DFT results

clean (2 × 1) Ge(001) surface, band of the Ge-H stretch of GeH bonded to three Ge (one mode per cell) at the reacting site after the step GeH4(g) → GeH3* + H* (at the two atoms of one dimer (bare Ge and bare Ge)), 2.6 nm² cell by rev-vdW-DF2 (remark: not checked against measurements; the product may have lower forms) => integrated IR absorption intensity per cell, polarised along the surface normal 20 km/mol
low-cristobalite SiO₂(101) (single-silanol coverage: 4.9 nm⁻²), band of the Si-O stretch of OH bonded to Hf and Si (one mode per cell) at the reacting site after the step O-HfBr3* + H2S → O-HfBr2(SH)* + HBr (earlier: HfBr4 binds at O-H and loses Br as HBr), 1.6 nm² cell by PBEsol (remark: not checked against measurements; the product may have lower forms; rough, from few k-points) => in-plane infrared intensity I_x + I_y per cell 260 km/mol
H/Si(111) at 1 ML coverage (one H atop each surface Si), band of the bend of SiH bonded to three Si (8 modes per cell) at the reacting site after the step Si-H* + Hf(NEtMe)4 → Si-Hf(NEtMe)3* + HNEtMe, 1.2 nm² cell by PBEsol (remark: not checked against measurements; the product may have lower forms) => integrated IR absorption intensity per cell, polarised along the surface normal 0.0 km/mol
β-Si3N4(0001) with 6.0 NH2 and 6.0 NH per nm², band of the Si-N stretch of NH bonded to Hf and Si (one mode per cell) at the reacting site after the step N-Hf(NH2)(NMe2)2* + NH3 → N-Hf(NH2)2(NMe2)* + HNMe2 (earlier: Hf(NMe2)4 binds at N-H and loses NMe2 as HNMe2, then NH3 replaces the grafted group's NMe2 with NH2, releasing HNMe2), 1.5 nm² cell by PBEsol (remark: not checked against measurements; another conformer than in r2SCAN+rVV10; the product may have lower forms; rough, from few k-points) => in-plane infrared intensity I_x + I_y per cell 43 km/mol
clean (0001) surface of ruthenium, band of the Ru-C stretch of CH bonded to two C and Ru (mixed with the skeletal bend at CH bonded to two C and Ru; the higher in wavenumber of 2 such; one mode per cell) at the reacting site after the step RuCp2 → Ru(C5H5)* + C5H5*, 1.0 nm² cell by rev-vdW-DF2 (remark: not checked against measurements; the product may have lower forms) => integrated IR absorption intensity per cell, polarised along the surface normal 0.0 km/mol
hydroxylated α-Al2O3(0001), with 15.3 bridging OH per nm², band of the rock of CH3 bonded to Si (the 3rd highest in wavenumber of 3 such; one mode per cell) at the reacting site after the step O-H* + O-SiMe2(NMe2)* → (O)2SiMe2* + HNMe2 (earlier: SiMe2(NMe2)2 binds at O-H and loses NMe2 as HNMe2), 1.4 nm² cell by rev-vdW-DF2 (remark: not checked against measurements; the product may have lower forms) => integrated IR absorption intensity per cell, polarised along the surface normal 0.3 km/mol
amorphous InGaZnO₄ slab bearing 6.9 OH per square nanometer of surface, band of the rock of CH3 bonded to Al (2 modes per cell) at the reacting site before the step O-AlMe(OiPr)* + H2O → O-Al(OH)(OiPr)* + CH4 (earlier: AlMe2(OiPr) monomer binds at O-H and loses Me as CH4), 1.2 nm² cell by PBEsol (remark: not checked against measurements; one small patch, and a learned potential made the glass; rough, from few k-points) => in-plane infrared intensity I_x + I_y per cell 150 km/mol
amorphous HfO2 with 6.7 OH per nm², band of the bend of OH bonded to two Hf (mixed with the antisymmetric Hf-O stretch of O bonded to two Hf; the 2nd highest in wavenumber of 4 such; 2 modes per cell) at the reacting site after the step O-H* + HfCl4 → O-HfCl3* + HCl, 1.2 nm² cell by PBEsol (remark: not checked against measurements; one small patch, and a learned potential made the glass; the product may have lower forms; rough, from few k-points) => in-plane infrared intensity I_x + I_y per cell 490 km/mol